crystal  symmetry  system  functional  IP [eV]
BaMgS2  Pnma  (001) surface, 20.7 Å film  HISS  6.8